Calculated properties

We ran PBEsol+SOC on the intermetallic Fe2Al (0001) surface (P-3m1) (5.1 Å film) and found that its surface energy per unit area is 2.8 J m-2.
We ran N12 on the (010) surface of YAlO3 (Pmc21) (11.3 Å film) (remark: doubtful: it includes the strain energy of another functional's geometry) and found that its surface energy per unit area is 1.3 J m-2.
We ran DFT (r2SCAN) on the (100) surface of CsSbF4 (C2) (3.8 Å film) and found that its surface energy per unit area is 0.1 J m-2.
We ran hybrid DFT (HSE06) on the Pb6Se5Te (010) surface (C2/m) (19.6 Å film) (remark: doubtful: it includes the strain energy of another functional's geometry) and found that its surface energy per unit area is 0.4 J m-2.
We ran hybrid DFT (HSE06) on the (001) surface of Rh8Co (I4/mmm) (3.7 Å film) (remark: not the ground state; doubtful: it includes the strain energy of another functional's geometry) and found that its surface energy per unit area is 2.1 J m-2.
We ran r2SCAN+SOC on the ordered Mg0.5Cd0.5S0.5Se0.5 (110) surface (P4/mmm) (13.6 Å film) (remark: doubtful: it includes the strain energy of another functional's geometry) and found that its surface energy per unit area is 0.3 J m-2.
When the (100) face of barium strontium rhodium oxide BaSrRhO3 (C2/m) (19.6 Å film) is calculated with r2SCAN+D3(BJ), the surface energy per unit area is 0.8 J m-2.
When the ordered PbCdS1.5Te0.5 (010) surface (Cm) (8.2 Å film) is calculated with PET-MAD-S 1.6 (machine-learned potential) (remark: doubtful: the cells may differ in a second way, such as a distortion that only some of them made, so their differences needn't come from the stated change), the surface energy per unit area is 0.3 J m-2.
When the (100) surface of Ag2CuPS4 (I-4) (13.8 Å film) is calculated with PET-OMAD-S+D3(BJ) (machine-learned potential), the surface energy per unit area is 0.8 J m-2.
We ran hybrid DFT (HSE06) on the intermetallic Ag7In6 (10-11) surface (R-3m) (4.8 Å film) (remark: doubtful: it includes the strain energy of another functional's geometry) and found that its surface energy per unit area is 0.7 J m-2.
We ran WC on the (110) surface of WCr8 (I4/mmm) (12.1 Å film) (remark: doubtful: it includes the strain energy of another functional's geometry) and found that its surface energy per unit area is 3.8 J m-2.
When the (110) face of indium nickel germanide InNiGe (F-43m) (6.3 Å film) is calculated with DFT-PBEsol, the surface energy per unit area is 1.1 J m-2.